Hf-Ti-Ni compound HfTi3Ni2 (Cmcm, No. 63) / DFT (r2SCAN) / ⟨V_Bader⟩(Hf) 18.4 Å^3 / ⟨V_Bader⟩(Ti) 13.0 Å^3 / ⟨V_Bader⟩(Ni) 17.8 Å^3
ThIBr3 (C2/m, No. 12) / r2SCAN+rVV10 / ⟨V_Bader⟩(Th) 21.4 Å^3 / ⟨V_Bader⟩(I) 47.8 Å^3 / ⟨V_Bader⟩(Br) 39.2 Å^3
BaSr2RhIn (P4/mmm) / DFT (r2SCAN) / ⟨V_Bader⟩(Ba) 41.8 Å^3 / ⟨V_Bader⟩(Sr) 25.1 Å^3 / ⟨V_Bader⟩(Rh) 36.4 Å^3 / ⟨V_Bader⟩(In) 47.6 Å^3
CdBiSb (C2) / r2SCAN+rVV10 / ⟨V_Bader⟩(Cd) 25.2 Å^3 / ⟨V_Bader⟩(Bi) 34.1 Å^3 / ⟨V_Bader⟩(Sb) 32.9 Å^3
Ba3PdAu (Amm2) / DFT (r2SCAN) / ⟨V_Bader⟩(Ba) 35.4 Å^3 / ⟨V_Bader⟩(Pd) 43.3 Å^3 / ⟨V_Bader⟩(Au) 49.8 Å^3
Ba2Ag3AlSn4 (P-4m2) / DFT (r2SCAN) / ⟨V_Bader⟩(Ba) 27.8 Å^3 / ⟨V_Bader⟩(Ag) 24.4 Å^3 / ⟨V_Bader⟩(Al) 16.7 Å^3 / ⟨V_Bader⟩(Sn) 30.3 Å^3
InSbS3 (C2/m) / r2SCAN+rVV10 / ⟨V_Bader⟩(In) 17.1 Å^3 / ⟨V_Bader⟩(Sb) 20.7 Å^3 / ⟨V_Bader⟩(S) 28.0 Å^3
K2AgCuF6 (Fm-3m) / r2SCAN+U / ⟨V_Bader⟩(K) 19.2 Å^3 / ⟨V_Bader⟩(Ag) 15.7 Å^3 / ⟨V_Bader⟩(Cu) 7.5 Å^3 / ⟨V_Bader⟩(F) 14.1 Å^3
cesium sodium cerium bromide CsNaCeBr6 (P-31c, No. 163) / r2SCAN+rVV10 / ⟨V_Bader⟩(Cs) 40.2 Å^3 / ⟨V_Bader⟩(Na) 9.4 Å^3 / ⟨V_Bader⟩(Ce) 18.8 Å^3 / ⟨V_Bader⟩(Br) 43.9 Å^3
Ba-Ir-Pt compound Ba3IrPt (R-3m, No. 166) / r2SCAN+rVV10 / ⟨V_Bader⟩(Ba) 45.1 Å^3 / ⟨V_Bader⟩(Ir) 27.4 Å^3 / ⟨V_Bader⟩(Pt) 41.4 Å^3
Mn(NO3)2 (Pa-3, No. 205) / r2SCAN+U / ⟨V_Bader⟩(Mn) 10.8 Å^3 / ⟨V_Bader⟩(N) 5.7 Å^3 / ⟨V_Bader⟩(O) 14.2 Å^3
rubidium lanthanum holmium selenide Rb3LaHo2Se6 (C2/m, No. 12) / r2SCAN+rVV10 / ⟨V_Bader⟩(Rb) 28.4 Å^3 / ⟨V_Bader⟩(La) 22.0 Å^3 / ⟨V_Bader⟩(Ho) 16.4 Å^3 / ⟨V_Bader⟩(Se) 38.7 Å^3